According to HSE06 on r²SCAN geometries, an O atom (bonded to 1 In, 1 Ga and 1 Zn; to 2 In and 1 Ga without the defect; 1.79 Å from the defect) at an O vacancy (charge +2; the missing O was bonded to 1 In, 1 Ga and 1 Zn; nearest metals Zn at 1.9 Å, In at 2.2 Å, Ga at 2.5 Å, Ga at 3.2 Å and Ga at 3.3 Å) in underdense amorphous InGaZnO4 of density 4.75 g/cm³ (remark: such values missed their lab check; a learned potential made the glass) has a C_Q (e²qQ/h) of ¹⁷O of 5.96 MHz.